DFT results

gas-phase reaction GaCl2(NHiPr) → GaCl2 + NHiPr by r2SCAN-D4//PBE0-D3(BJ) (remark: not checked against measurements) => bond dissociation energy at 298 K (as an enthalpy) 314.7 kJ/mol
initially clean β-Si3N4(10-10) with 1.5 N/nm² replaced by Cl (3 Cl per N), 1.32 nm² cell by r2SCAN+rVV10 (remark: a rebuilt layer, which a real surface needn't reach; from a provisional projection) => back-bond strength as mean ICOHP before modification, Si–N bonds that stay intact at surface Si bonding to 1 added Cl -8.17 eV, back-bond strength as mean ICOHP after modification, intact Si–N bonds of surface Si bonded to 1 added Cl -8.36 eV
uncovered (111) face of CoSi2 with a terminal silicon–cobalt–silicon trilayer, surface Co atom (bonded to H and 7 Si; 0.5 Å below the adsorbate-free surface's top heavy atom) beside reacted SiH4 (split into SiH3 (on Co) and H (on Co and Si)), coverage 0.91 per nm² by PBEsol ΔSCF on r2SCAN+rVV10 geometries (remark: its lab check passed, but had no case like this; other products may be lower) => ΔBE(Co 2p3/2) vs. the substrate peak -0.11 eV
Si-substituted Pca2₁ Hf0.5Zr0.5O2, 6.25% of cation sites, (001) film at -2% biaxial strain, one quasi-random Hf15Zr15Si2O64 cell, single domain, axis 1 the long one and 3 along the polarization as counted from fluorite by LDA (remark: not checked against measurements) => C11 408 GPa, C22 401 GPa, C33 424 GPa, C23 157 GPa, C13 139 GPa, C12 181 GPa
removal of one bromine atom from an isolated ZrBr2 molecule to leave ZrBr by B2GP-PLYP-D3(BJ)//ωB97X-D3(BJ) (remark: not checked against measurements; a ground state's spin is unsure) => energy required to break the bond at T = 0 K 4.81 eV
gaseous ZrCl(OMe), name: chloro(methoxo)zirconium by PBE0-D3(BJ)//ωB97X-D3(BJ) (remark: not checked against measurements; a ground state's spin is unsure; not a one-electron transition, so may not be a spectrum's first strong band) => vertical ionization energy 6.81 eV
amorphous Ga2O3, O atom (bonded to 3 Ga at 1.86 to 1.89 Å) (the highest in coupling of 3 such), defect-free, quenched sample 1 by LAK on r2SCAN geometries (remark: such values missed their lab check; a learned potential made the glass) => oxygen-17 quadrupolar coupling C_Q 6.49 MHz
a-InGaZnO4, Ga atom (bonded to 4 O; to 5 O without the defect; 2.86 Å from the defect) at an O vacancy holding two H (charge 0; as two H on metals; the missing O was bonded to 1 Ga and 3 Zn; nearest metals Zn at 1.7 Å, Zn at 1.9 Å, Zn at 2.5 Å, Ga at 3.1 Å and In at 3.4 Å) by HSE06 on r2SCAN geometries (remark: such values missed their lab check; a learned potential made the glass) => gallium-71 quadrupolar coupling C_Q -25.3 MHz